Relaxed structures from a DFT study of a free-standing (111) film of 6 cation layers cut from polar orthorhombic (Pca21) HfO2; polar axis c, 1×2 cell, with 2 × (OH⁻ added on the positive face and H⁺ added on the negative face), doped with 1 Si for Hf per 90 Å² cell

They can include metastable forms, forms that only their symmetry keeps from distorting, and reference structures, such as a clean host or a free molecule. Many lattices were held, and may come from another functional. Learned potentials proposed many of the starting structures, and made any amorphous part.

A film (4 H, 47 Hf, 98 O and 1 Si atoms), relaxed in r2SCAN+rVV10:
150
Lattice="7.1084 0 0 7.0753 12.638 0 0 0 32.9" pbc="T T F"
H 8.521 3.792 6.998
H 9.134 11.502 7.006
O 7.981 3.334 7.651
O 9.064 10.92 7.769
O 4.606 6.351 8.144
O 8.752 5.812 8.244
O 12.144 11.942 8.21
O 0.517 0.419 8.281
O 3.663 2.671 8.425
O 7.111 8.815 8.386
Hf 7.029 11.2 8.903
Hf 3.476 4.902 8.978
O 10.438 8.807 8.955
Hf 1.697 1.829 9.051
Hf 5.356 7.948 9.121
Hf 5.162 1.287 9.179
Hf 8.698 7.674 9.161
Hf 10.636 10.923 9.225
Hf 7.244 4.574 9.314
O 6.71 2.59 9.544
O 3.268 0.326 9.696
O 6.914 6.594 9.812
O 12.544 10 9.913
O 9.037 3.771 10.035
O 5.125 4.596 10.086
O 8.521 10.912 10.206
O 9.952 6.389 10.368
O 13.273 12.587 10.423
O 1.527 1.41 11.118
O 4.505 2.039 11.069
O 5.12 7.722 11.149
O 8.164 8.357 11.078
O 10.708 10.917 11.406
O 7.226 4.643 11.486
Hf 3.403 0.45 11.858
Hf 5.328 3.692 11.937
Hf 6.987 6.772 11.941
Hf 8.84 10.017 12.035
Hf 8.772 3.322 12.109
Hf 12.303 9.66 12.066
Hf 7.074 0.231 12.196
Hf 10.668 6.551 12.244
O 3.346 4.458 12.255
O 6.853 10.776 12.331
O 6.865 2.298 12.677
O 10.459 8.609 12.726
O 5.424 5.729 12.887
O 8.939 12.059 12.885
O 5.082 0.2 12.999
O 8.675 6.496 13.017
O 2.803 1.972 13.238
O 6.372 8.324 13.258
O 8.162 4.009 14.033
O 11.708 10.347 14.027
O 5.067 3.417 14.069
O 8.656 9.734 14.112
O 7.14 0.3 14.447
O 10.721 6.571 14.467
Hf 6.855 2.474 14.77
Hf 10.522 8.779 14.857
Hf 12.378 12.004 14.947
Hf 8.847 5.677 14.965
Hf 8.737 11.656 15.017
O 3.35 0.119 15.101
Hf 3.501 2.215 15.111
Hf 5.196 5.32 15.074
O 6.883 6.461 15.15
Hf 7.085 8.581 15.159
O 6.941 10.643 15.731
O 1.478 2.096 15.797
O 3.352 4.201 15.76
O 8.941 7.748 15.802
O 5.321 1.517 15.886
O 5.109 8.479 15.932
O 6.446 4.014 16.156
O 9.938 10.338 16.18
O 8.673 5.439 17.04
O 4.631 5.997 17.004
O 12.227 11.784 17.011
O 8.327 12.462 17.028
Si 1.52 1.419 17.331
O 3.165 1.909 17.412
O 7.163 8.58 17.381
Hf 6.959 10.82 17.841
O 7.182 2.014 17.919
Hf 3.392 4.45 17.854
Hf 5.311 7.687 17.908
Hf 5.101 1.019 18.043
Hf 8.748 7.34 17.972
Hf 7.135 4.21 18.08
O 10.446 8.431 18.073
Hf 10.642 10.555 18.088
O 6.87 6.234 18.615
O 5.135 3.779 18.661
O 12.507 9.765 18.735
O 8.95 3.58 18.837
O 10.674 12.439 18.774
O 8.656 10.446 18.863
O 10.035 6.04 19.115
O 13.505 12.373 19.101
O 8.181 7.957 19.915
O 1.631 1.069 20.043
O 4.654 1.65 19.973
O 5.141 7.45 20.01
O 7.084 4.241 20.291
O 10.679 10.49 20.35
Hf 3.41 0.101 20.747
Hf 6.959 6.433 20.722
Hf 8.738 2.967 20.897
Hf 5.306 3.312 20.874
Hf 8.856 9.625 20.859
O 3.361 4.114 20.988
Hf 3.544 6.252 21.028
Hf 12.277 9.353 20.993
O 6.886 10.433 20.998
Hf 7.138 12.585 20.976
O 6.881 1.934 21.554
O 10.421 8.229 21.601
O 5.376 5.426 21.684
O 8.934 11.691 21.707
O 8.671 6.047 21.77
O 12.237 12.36 21.776
O 2.913 1.709 22.12
O 6.444 7.983 22.106
O 5.146 3.141 22.936
O 8.118 3.677 22.865
O 8.664 9.434 22.938
O 11.665 9.984 22.91
O 0.112 0.001 23.246
O 3.613 6.29 23.266
Hf 8.828 5.407 23.706
Hf 12.389 11.764 23.696
Hf 6.989 2.084 23.752
Hf 5.112 4.957 23.785
Hf 10.504 8.388 23.776
Hf 8.655 11.268 23.775
Hf 3.404 1.958 24.015
O 6.83 6.007 24.047
Hf 6.943 8.272 24.009
O 10.374 12.331 24.051
O 5.272 1.095 24.514
O 3.261 4.091 24.49
O 8.791 7.4 24.53
O 6.802 10.42 24.477
O 1.561 1.756 24.767
O 5.098 8.042 24.758
O 6.23 3.618 25.115
O 9.758 9.93 25.121
H 6.71 3.885 25.902
H 10.27 10.233 25.875

A film (4 H, 47 Hf, 98 O and 1 Si atoms), relaxed in r2SCAN+rVV10:
150
Lattice="7.1084 0 0 7.0753 12.638 0 0 0 32.9" pbc="T T F"
H 9.169 11.532 7.022
H 8.577 3.831 7.057
O 8.034 3.363 7.699
O 9.097 10.961 7.792
O 4.661 6.362 8.187
O 12.18 11.984 8.241
O 0.551 0.461 8.32
O 8.802 5.83 8.284
O 7.152 8.834 8.407
O 3.713 2.715 8.469
Hf 7.063 11.243 8.931
Hf 3.531 4.918 9.029
O 10.478 8.838 8.975
Hf 1.742 1.863 9.095
Hf 5.399 7.975 9.14
Hf 5.21 1.326 9.225
Hf 8.741 7.699 9.189
Hf 10.67 10.961 9.244
Hf 7.295 4.598 9.364
O 6.758 2.622 9.588
O 3.306 0.371 9.725
O 6.959 6.615 9.84
O 12.58 10.034 9.931
O 9.089 3.798 10.093
O 5.161 4.622 10.169
O 8.556 10.961 10.229
O 9.989 6.415 10.403
O 13.309 12.62 10.462
O 4.561 2.07 11.124
O 8.185 8.403 11.091
O 1.57 1.448 11.167
O 5.161 7.751 11.164
O 10.742 10.96 11.419
O 7.275 4.661 11.532
Hf 3.438 0.483 11.889
Hf 5.387 3.714 12.026
Hf 7.029 6.798 11.957
Hf 12.33 9.699 12.073
Hf 8.87 10.059 12.054
Hf 7.114 0.272 12.24
Hf 8.813 3.35 12.173
Hf 10.733 6.58 12.263
O 3.393 4.481 12.352
O 6.877 10.811 12.359
O 10.481 8.641 12.715
O 6.928 2.313 12.767
O 5.48 5.75 12.915
O 8.978 12.104 12.919
O 5.102 0.217 13.046
O 8.728 6.551 13.012
O 2.87 2.007 13.298
O 6.384 8.347 13.262
O 11.687 10.387 14.032
O 8.162 4.042 14.096
O 8.672 9.79 14.117
O 5.212 3.454 14.195
O 7.176 0.32 14.467
O 10.805 6.628 14.479
Hf 10.524 8.81 14.84
Hf 6.991 2.477 14.908
Hf 8.927 5.719 14.946
Hf 12.4 12.019 14.962
Hf 5.256 5.339 15.13
Hf 7.094 8.588 15.138
Hf 8.731 11.694 15.072
O 3.361 0.138 15.232
Hf 3.557 2.244 15.173
O 6.921 6.473 15.177
O 3.382 4.243 15.681
O 6.88 10.611 15.688
O 8.943 7.837 15.761
O 5.401 1.455 15.891
O 1.58 2.101 15.917
O 5.096 8.507 15.947
O 9.901 10.346 16.227
O 6.53 4.058 16.46
O 8.95 5.634 16.931
O 4.618 5.993 17.003
O 8.072 12.378 17.02
O 12.182 11.715 17.066
O 7.135 8.538 17.387
O 3.539 2.3 17.494
Hf 3.325 4.464 17.796
Hf 6.929 10.758 17.791
Hf 1.644 1.449 17.902
Hf 8.741 7.317 17.942
Hf 5.287 7.65 17.861
Hf 5.118 0.989 17.995
O 10.442 8.421 18.098
Hf 10.625 10.539 18.093
O 6.757 2.212 18.196
Si 6.838 4.058 18.153
O 8.59 3.611 18.427
O 6.988 5.902 18.525
O 10.361 12.567 18.621
O 5.196 4.091 18.815
O 12.482 9.717 18.774
O 8.617 10.401 18.866
O 13.468 12.324 19.134
O 9.949 6.004 19.152
O 5.166 7.322 19.943
O 8.07 7.905 19.901
O 1.564 1.173 20.006
O 4.589 1.602 19.959
O 7.122 4.151 20.341
O 10.669 10.543 20.324
Hf 6.955 6.292 20.619
Hf 3.368 0.085 20.715
Hf 5.3 3.261 20.826
Hf 8.809 9.587 20.796
O 3.304 4.017 20.865
Hf 12.257 9.26 20.925
Hf 8.669 3.003 21.046
Hf 3.539 6.185 20.988
O 6.831 10.388 21.04
Hf 7.025 12.529 21.008
O 10.394 8.184 21.494
O 6.835 1.868 21.609
O 5.352 5.335 21.666
O 8.86 11.697 21.652
O 8.65 5.952 21.758
O 12.161 12.344 21.787
O 2.825 1.62 22.138
O 6.375 7.901 22.071
O 5.067 3.072 22.916
O 8.067 3.615 22.929
O 8.642 9.388 22.877
O 11.616 9.931 22.856
O 3.588 6.251 23.23
O 7.109 12.562 23.271
Hf 8.796 5.394 23.71
Hf 10.469 8.343 23.714
Hf 8.598 11.2 23.74
Hf 12.317 11.679 23.695
Hf 6.903 2.006 23.786
Hf 5.07 4.894 23.759
Hf 3.342 1.894 24.024
Hf 6.879 8.208 23.957
O 10.31 12.264 24.041
O 6.786 5.945 24.058
O 6.754 10.336 24.447
O 5.198 1.023 24.536
O 3.208 4.054 24.473
O 8.752 7.363 24.482
O 5.041 8.004 24.725
O 1.498 1.69 24.777
O 6.142 3.554 25.12
O 9.715 9.866 25.074
H 6.646 3.857 25.878
H 10.2 10.145 25.853

A film (4 H, 47 Hf, 98 O and 1 Si atoms), relaxed in r2SCAN+rVV10:
150
Lattice="7.1084 0 0 7.0753 12.638 0 0 0 32.9" pbc="T T F"
H 9.225 11.698 7.016
H 8.81 3.6 7.274
O 8.103 3.17 7.777
O 9.092 11.318 7.891
O 3.73 2.023 8.188
O 12.267 11.815 8.19
O 4.612 6.519 8.31
O 7.101 9.07 8.288
O 9.356 5.342 8.39
O 7.392 0.673 8.538
O 10.569 8.922 8.838
Hf 6.998 11.337 8.96
Hf 1.979 1.713 9.099
Hf 5.482 8.098 9.138
Hf 5.284 1.36 9.237
Hf 7.635 4.585 9.312
Si 3.527 5.779 9.258
Hf 10.767 10.948 9.277
Hf 8.653 8.367 9.404
O 7.158 6.712 9.619
O 6.239 3.109 9.688
O 3.393 0.224 9.871
O 12.634 10.03 10.034
O 8.656 10.441 10.075
O 1.959 3.463 10.169
O 9.832 6.824 10.333
O 4.435 5.045 10.414
O 13.262 12.539 10.547
O 4.418 2.057 11.137
O 5.198 7.702 11.12
O 1.537 1.216 11.176
O 7.961 8.459 11.287
O 7.261 4.714 11.405
O 10.746 10.886 11.467
Hf 5.306 3.725 11.805
Hf 6.999 6.738 11.929
Hf 3.448 0.405 11.959
Hf 12.36 9.63 12.14
Hf 8.754 3.225 12.183
Hf 10.696 6.465 12.215
Hf 8.927 10.029 12.179
Hf 7.119 0.221 12.294
O 6.908 10.764 12.401
O 3.222 4.46 12.509
O 6.883 2.287 12.672
O 10.468 8.566 12.694
O 5.46 5.673 12.879
O 8.672 6.525 13.024
O 8.998 11.982 12.972
O 5.102 0.196 13.103
O 2.73 1.903 13.332
O 6.278 8.252 13.344
O 5.106 3.342 14.034
O 8.049 4.028 14.065
O 11.64 10.336 14.051
O 8.667 9.643 14.184
O 10.778 6.59 14.412
O 7.208 0.271 14.469
Hf 6.943 2.428 14.839
Hf 8.896 5.643 14.936
Hf 10.542 8.711 14.856
Hf 5.205 5.251 15.008
Hf 12.409 11.966 14.995
Hf 8.736 11.606 15.12
Hf 3.557 2.206 15.155
O 6.888 6.396 15.202
Hf 7.088 8.492 15.186
O 3.335 0.098 15.264
O 3.341 4.246 15.646
O 6.868 10.557 15.682
O 5.41 1.373 15.844
O 8.976 7.663 15.839
O 1.538 2.156 15.965
O 5.096 8.464 15.985
O 6.307 3.929 16.226
O 9.908 10.259 16.245
O 8.654 5.343 17.037
O 4.575 5.984 16.974
O 8.102 12.305 17.017
O 12.197 11.678 17.075
O 3.625 2.256 17.379
O 7.167 8.55 17.391
Hf 3.412 4.408 17.784
Hf 6.938 10.716 17.816
Hf 1.761 1.348 17.898
Hf 5.292 7.632 17.909
Hf 5.189 0.965 17.989
Hf 8.737 7.265 17.977
O 6.878 2.085 18.143
Hf 7.082 4.186 18.087
O 10.419 8.396 18.146
Hf 10.628 10.505 18.114
O 6.871 6.23 18.604
O 10.402 12.559 18.607
O 8.946 3.378 18.774
O 12.484 9.684 18.785
O 5.092 4.115 18.896
O 8.632 10.427 18.902
O 9.92 5.948 19.145
O 13.445 12.272 19.161
O 4.588 1.643 19.933
O 8.135 7.951 19.932
O 1.565 1.063 20.011
O 5.107 7.373 20.016
O 7.153 4.243 20.319
O 10.692 10.561 20.331
Hf 3.4 0.091 20.72
Hf 6.943 6.404 20.717
Hf 5.302 3.303 20.845
Hf 8.838 9.615 20.848
Hf 8.713 2.985 20.969
Hf 3.525 6.208 21.014
Hf 12.253 9.299 20.978
Hf 7.063 12.532 21.019
O 3.313 4.082 21.068
O 6.851 10.399 21.068
O 6.859 1.907 21.562
O 10.399 8.222 21.563
O 5.368 5.377 21.694
O 8.904 11.696 21.694
O 8.649 6.051 21.797
O 12.183 12.375 21.801
O 2.847 1.631 22.113
O 6.391 7.948 22.113
O 5.1 3.092 22.93
O 8.077 3.657 22.889
O 8.64 9.41 22.931
O 11.618 9.974 22.893
O 3.6 6.28 23.259
O 7.137 12.6 23.262
Hf 8.807 5.402 23.717
Hf 12.343 11.724 23.718
Hf 6.938 2.051 23.762
Hf 5.083 4.919 23.773
Hf 10.477 8.368 23.763
Hf 8.62 11.237 23.773
Hf 3.37 1.924 24.008
Hf 6.909 8.241 24.01
O 6.798 5.982 24.069
O 10.333 12.302 24.07
O 5.229 1.062 24.533
O 3.23 4.069 24.483
O 8.769 7.379 24.533
O 6.769 10.387 24.482
O 1.525 1.731 24.758
O 5.064 8.045 24.759
O 6.186 3.585 25.117
O 9.724 9.903 25.117
H 6.685 3.875 25.883
H 10.222 10.193 25.884

A film (4 H, 47 Hf, 98 O and 1 Si atoms), relaxed in r2SCAN+rVV10:
150
Lattice="7.1084 0 0 7.0753 12.638 0 0 0 32.9" pbc="T T F"
H 9.194 11.514 7.005
H 8.857 3.655 7.216
O 8.148 3.258 7.736
O 9.058 11.153 7.885
O 3.682 2.038 8.185
O 12.191 11.837 8.244
O 4.55 6.543 8.33
O 9.204 5.724 8.438
O 7.163 8.932 8.371
O 7.428 0.611 8.476
O 10.465 8.875 8.973
Hf 7.027 11.305 8.986
Hf 1.932 1.742 9.093
Hf 5.236 1.277 9.197
Hf 8.686 7.87 9.229
Hf 5.459 8.091 9.194
Hf 7.518 4.528 9.323
Si 3.543 5.704 9.293
Hf 10.679 10.944 9.303
O 6.362 2.934 9.632
O 7.018 6.582 9.675
O 3.349 0.239 9.866
O 12.598 10.014 10.024
O 9.086 3.567 10.121
O 4.55 4.805 10.19
O 8.527 10.881 10.269
O 9.913 6.647 10.486
O 13.233 12.551 10.542
O 4.418 2.048 11.121
O 8.073 8.409 11.09
O 1.531 1.306 11.172
O 5.191 7.697 11.167
O 7.218 4.679 11.431
O 10.728 10.873 11.481
Hf 5.267 3.7 11.837
Hf 7.015 6.746 11.94
Hf 3.425 0.415 11.954
Hf 8.868 10.022 12.115
Hf 8.752 3.257 12.158
Hf 12.328 9.651 12.153
Hf 7.115 0.223 12.262
Hf 10.722 6.521 12.349
O 3.271 4.477 12.433
O 6.866 10.76 12.442
O 6.877 2.288 12.685
O 10.464 8.582 12.745
O 5.466 5.695 12.905
O 8.978 12.001 12.964
O 5.09 0.197 13.09
O 8.668 6.534 13.061
O 2.737 1.937 13.325
O 6.349 8.269 13.309
O 5.099 3.362 14.052
O 8.078 4.037 14.064
O 11.647 10.343 14.074
O 8.658 9.678 14.174
O 7.196 0.288 14.463
O 10.763 6.6 14.485
Hf 6.945 2.436 14.831
Hf 10.516 8.758 14.893
Hf 5.206 5.261 15.049
Hf 8.869 5.654 14.981
Hf 12.406 11.99 14.989
Hf 8.723 11.629 15.099
Hf 3.544 2.218 15.16
O 6.875 6.42 15.224
Hf 7.087 8.525 15.188
O 3.33 0.114 15.256
O 3.334 4.258 15.67
O 6.864 10.579 15.691
O 5.406 1.395 15.848
O 8.952 7.694 15.856
O 1.533 2.165 15.969
O 5.095 8.477 15.986
O 6.328 3.948 16.232
O 9.891 10.288 16.256
O 4.583 5.992 17.003
O 8.094 12.328 17.019
O 8.649 5.369 17.064
O 12.189 11.699 17.079
O 3.616 2.27 17.392
O 7.16 8.577 17.405
Hf 3.406 4.423 17.806
Hf 6.934 10.742 17.821
Hf 1.75 1.362 17.906
Hf 5.291 7.657 17.919
Hf 5.183 0.985 17.994
Hf 8.729 7.294 17.998
Hf 7.075 4.205 18.107
O 10.416 8.418 18.146
Hf 10.623 10.532 18.124
O 6.871 2.105 18.154
O 6.866 6.252 18.621
O 10.396 12.58 18.618
O 8.937 3.398 18.787
O 12.477 9.708 18.795
O 5.088 4.127 18.91
O 8.626 10.448 18.913
O 9.915 5.972 19.161
O 13.438 12.294 19.17
O 4.584 1.661 19.944
O 8.13 7.974 19.947
O 1.559 1.084 20.023
O 5.101 7.397 20.027
O 7.146 4.262 20.335
O 10.686 10.583 20.341
Hf 3.394 0.113 20.73
Hf 6.936 6.426 20.733
Hf 5.296 3.32 20.86
Hf 8.833 9.639 20.861
Hf 8.706 3.004 20.983
Hf 3.52 6.23 21.028
Hf 12.247 9.322 20.988
Hf 7.056 12.553 21.028
O 3.306 4.102 21.079
O 6.845 10.421 21.081
O 6.852 1.927 21.575
O 10.393 8.244 21.575
O 5.361 5.397 21.707
O 8.898 11.718 21.707
O 8.642 6.072 21.811
O 12.177 12.396 21.813
O 2.841 1.652 22.126
O 6.383 7.97 22.127
O 5.094 3.113 22.944
O 8.071 3.677 22.903
O 8.634 9.432 22.944
O 11.611 9.996 22.905
O 3.594 6.301 23.274
O 7.131 12.622 23.275
Hf 8.8 5.424 23.73
Hf 12.337 11.745 23.73
Hf 6.932 2.072 23.776
Hf 5.077 4.94 23.787
Hf 10.47 8.39 23.776
Hf 8.614 11.259 23.786
Hf 3.364 1.945 24.022
Hf 6.903 8.264 24.023
O 6.791 6.003 24.083
O 10.327 12.323 24.084
O 5.223 1.083 24.546
O 3.224 4.09 24.496
O 8.762 7.401 24.545
O 6.762 10.409 24.494
O 1.519 1.751 24.772
O 5.058 8.068 24.772
O 6.179 3.606 25.131
O 9.717 9.925 25.13
H 6.679 3.898 25.895
H 10.217 10.218 25.894

A film (4 H, 47 Hf, 98 O and 1 Si atoms), relaxed in r2SCAN+rVV10:
150
Lattice="7.1084 0 0 7.0753 12.638 0 0 0 32.7" pbc="T T F"
H 8.72 3.499 7.019
H 3.722 2.967 7.491
O 8.067 3.062 7.578
O 3.701 2.097 7.905
O 12.203 11.618 7.932
O 4.618 6.55 8.127
O 7.098 9.088 8.065
O 8.963 11.996 8.085
O 9.491 5.151 8.228
O 7.03 0.82 8.328
O 10.54 8.999 8.598
Hf 1.823 1.387 8.806
Hf 6.896 11.365 8.791
Hf 5.462 8.176 8.923
Hf 10.58 11.058 8.996
Hf 7.726 4.52 9.138
Si 3.575 5.79 9.089
Hf 5.299 1.453 9.178
Hf 8.631 8.372 9.214
O 7.193 6.695 9.397
O 6.146 3.235 9.52
O 3.56 0.368 9.665
O 12.695 10.017 9.904
O 8.604 10.365 9.871
O 1.898 3.234 9.972
O 9.828 6.83 10.104
O 4.436 5.093 10.292
O 13.194 12.551 10.386
O 1.501 0.957 10.87
O 5.198 7.695 10.904
O 4.435 2.108 11.067
O 7.976 8.433 11.116
O 7.339 4.718 11.213
O 10.706 10.92 11.202
Hf 5.357 3.761 11.653
Hf 7.009 6.741 11.709
Hf 3.464 0.393 11.765
Hf 12.349 9.63 11.926
Hf 8.798 3.227 11.99
Hf 10.705 6.479 12.012
Hf 8.929 10.029 11.975
Hf 7.127 0.184 12.126
O 6.917 10.758 12.218
O 3.213 4.481 12.35
O 6.938 2.273 12.445
O 10.476 8.578 12.477
O 5.481 5.676 12.69
O 8.677 6.539 12.832
O 9.028 11.961 12.821
O 5.097 0.19 12.93
O 2.692 1.867 13.128
O 6.266 8.255 13.139
O 5.127 3.331 13.828
O 11.624 10.347 13.844
O 8.046 4.029 13.865
O 8.671 9.622 13.985
O 10.796 6.595 14.206
O 7.213 0.264 14.28
Hf 6.959 2.419 14.635
Hf 8.911 5.641 14.726
Hf 10.549 8.708 14.653
Hf 5.219 5.249 14.816
Hf 12.411 11.955 14.81
Hf 8.747 11.589 14.929
Hf 3.563 2.19 14.956
O 6.897 6.394 15.009
Hf 7.095 8.483 14.976
O 3.338 0.098 15.098
O 3.355 4.237 15.436
O 6.874 10.55 15.484
O 5.42 1.369 15.645
O 8.989 7.654 15.639
O 1.547 2.154 15.766
O 5.102 8.467 15.786
O 6.316 3.92 16.025
O 9.916 10.248 16.049
O 8.666 5.332 16.831
O 4.583 5.979 16.77
O 8.103 12.3 16.823
O 12.206 11.67 16.885
O 3.635 2.25 17.173
O 7.178 8.544 17.188
Hf 3.421 4.4 17.578
Hf 6.947 10.708 17.62
Hf 1.771 1.338 17.699
Hf 5.303 7.628 17.706
Hf 5.199 0.96 17.791
Hf 8.747 7.257 17.771
O 6.888 2.078 17.944
Hf 7.095 4.179 17.884
O 10.428 8.389 17.949
Hf 10.637 10.497 17.919
O 6.882 6.223 18.398
O 10.41 12.553 18.407
O 8.958 3.369 18.572
O 12.494 9.675 18.588
O 5.101 4.109 18.692
O 8.641 10.421 18.705
O 9.929 5.939 18.941
O 13.45 12.266 18.965
O 4.594 1.639 19.73
O 8.144 7.944 19.729
O 1.574 1.056 19.811
O 5.117 7.365 19.813
O 7.163 4.237 20.114
O 10.701 10.555 20.132
Hf 3.409 0.084 20.52
Hf 6.954 6.397 20.512
Hf 5.312 3.298 20.642
Hf 8.848 9.606 20.648
Hf 8.722 2.978 20.768
Hf 3.535 6.201 20.81
Hf 12.263 9.291 20.778
Hf 7.073 12.525 20.82
O 3.322 4.076 20.867
O 6.86 10.392 20.87
O 6.867 1.901 21.359
O 10.409 8.214 21.361
O 5.379 5.369 21.491
O 8.914 11.689 21.495
O 8.658 6.045 21.594
O 12.192 12.37 21.601
O 2.854 1.624 21.913
O 6.4 7.94 21.912
O 5.11 3.085 22.727
O 8.084 3.651 22.686
O 8.65 9.401 22.731
O 11.626 9.967 22.692
O 3.61 6.273 23.056
O 7.147 12.594 23.062
Hf 8.817 5.395 23.514
Hf 12.352 11.717 23.517
Hf 6.947 2.045 23.56
Hf 5.093 4.912 23.569
Hf 10.487 8.36 23.561
Hf 8.63 11.229 23.572
Hf 3.38 1.918 23.807
Hf 6.92 8.233 23.808
O 6.807 5.975 23.868
O 10.342 12.296 23.872
O 5.239 1.056 24.333
O 3.24 4.062 24.278
O 8.779 7.371 24.333
O 6.778 10.38 24.278
O 1.535 1.727 24.556
O 5.075 8.038 24.557
O 6.194 3.578 24.914
O 9.734 9.895 24.915
H 6.695 3.871 25.678
H 10.232 10.187 25.681
